{"compound": "P21/c HfO2(10-1) on Fm-3m TbN(100)", "method": "r2SCAN+rVV10 with HSE06 band edges", "remark": "4f levels left out", "valence band discontinuity ΔEv (positive if higher in HfO₂) [eV]": -2.65, "conduction band discontinuity ΔEc (positive if higher in HfO₂) [eV]": 2.29}
{"compound": "Fm3̄m SrS(100)/P4₂/mnm GeO₂(100) heterojunction, lattice match 3", "method": "r2SCAN+rVV10 with HSE06 band edges", "valence band discontinuity ΔEv (positive if higher in SrS) [eV]": 3.78, "conduction band discontinuity ΔEc (positive if higher in SrS) [eV]": 3.44}
{"compound": "Fm3̄m SrF₂(111)/Pnma PbBr₂(001) heterojunction", "method": "r2SCAN+rVV10 with HSE06 band edges", "valence band discontinuity ΔEv (positive if higher in SrF₂) [eV]": -2.91, "conduction band discontinuity ΔEc (positive if higher in SrF₂) [eV]": 2.65}
{"compound": "P4₂/mnm MgF₂(100)/P4₂/mnm MgTa₂O₆(100) heterojunction", "method": "r2SCAN+rVV10 with HSE06 band edges", "valence band discontinuity ΔEv (positive if higher in MgF₂) [eV]": -2.46, "conduction band discontinuity ΔEc (positive if higher in MgF₂) [eV]": 2.73}
{"compound": "R-3c Al2O3(01-12) on P3221 SiO2(01-11)", "method": "r2SCAN+rVV10 with HSE06 band edges", "valence band discontinuity ΔEv (positive if higher in Al₂O₃) [eV]": 0.621, "conduction band discontinuity ΔEc (positive if higher in Al₂O₃) [eV]": 0.953}
{"compound": "P6₃/mmc WS₂(0001)/Fm3̄m K₂Pt(111) heterojunction", "method": "r2SCAN+rVV10 with HSE06 band edges", "valence band discontinuity ΔEv (positive if higher in WS₂) [eV]": -0.737, "conduction band discontinuity ΔEc (positive if higher in WS₂) [eV]": -1.06}
{"compound": "Fm3̄m LiF(100)/R3̄m RbTmS₂(0001) heterojunction", "method": "r2SCAN+rVV10 with HSE06 band edges", "remark": "4f levels left out", "valence band discontinuity ΔEv (positive if higher in LiF) [eV]": -7.21, "conduction band discontinuity ΔEc (positive if higher in LiF) [eV]": 1.46}
{"compound": "P4̄m2 HgCdTe₂(100) [zincblende (110)]/Cmc2₁ BaMgF₄(010) heterojunction", "method": "r2SCAN+rVV10 with HSE06 band edges", "valence band discontinuity ΔEv (positive if higher in HgCdTe₂) [eV]": 5.07, "conduction band discontinuity ΔEc (positive if higher in HgCdTe₂) [eV]": -3.97}
{"compound": "Fm-3m SrTe(100) on P63mc MgTe(10-10)", "method": "r2SCAN+rVV10 with HSE06 band edges", "valence band discontinuity ΔEv (positive if higher in SrTe) [eV]": 0.262, "conduction band discontinuity ΔEc (positive if higher in SrTe) [eV]": -0.653}
{"compound": "Fm-3m TbN(100) on I-42d AgAlTe2(110)", "method": "r2SCAN+rVV10 with HSE06 band edges", "remark": "4f levels left out", "valence band discontinuity ΔEv (positive if higher in TbN) [eV]": -0.0813, "conduction band discontinuity ΔEc (positive if higher in TbN) [eV]": -1.31}
{"compound": "Pna2₁ ZnSiN₂(100)/P6₃mc AlN(101̄0) heterojunction", "method": "r2SCAN+rVV10 with HSE06 band edges", "valence band discontinuity ΔEv (positive if higher in ZnSiN₂) [eV]": 0.494, "conduction band discontinuity ΔEc (positive if higher in ZnSiN₂) [eV]": -0.271}
{"compound": "Fm-3m BaSe(100) on I41/amd ScVO4(110)", "method": "r2SCAN+rVV10 with HSE06 band edges", "valence band discontinuity ΔEv (positive if higher in BaSe) [eV]": 3.50, "conduction band discontinuity ΔEc (positive if higher in BaSe) [eV]": 2.03}
{"compound": "Fm3̄m KCl(100)/Fm3̄m MgO(100) heterojunction", "method": "r2SCAN+rVV10 with HSE06 band edges", "valence band discontinuity ΔEv (positive if higher in KCl) [eV]": -1.42, "conduction band discontinuity ΔEc (positive if higher in KCl) [eV]": -1.52}
{"compound": "F4̄3m GaAs(110)/F4̄3m BeTe(110) heterojunction", "method": "r2SCAN+rVV10 with HSE06 band edges", "valence band discontinuity ΔEv (positive if higher in GaAs) [eV]": 0.344, "conduction band discontinuity ΔEc (positive if higher in GaAs) [eV]": -0.733}
{"compound": "P4₂/mnm SnO₂(100)/Amm2 KNbO₃(010) heterojunction", "method": "r2SCAN+rVV10 with HSE06 band edges", "valence band discontinuity ΔEv (positive if higher in SnO₂) [eV]": -0.295, "conduction band discontinuity ΔEc (positive if higher in SnO₂) [eV]": -0.733}
{"compound": "P-3m1 SnS2(0001) on 6H SiC(10-10), fit 3", "method": "r2SCAN+rVV10 with HSE06 band edges", "valence band discontinuity ΔEv (positive if higher in SnS₂) [eV]": -0.397, "conduction band discontinuity ΔEc (positive if higher in SnS₂) [eV]": -1.03}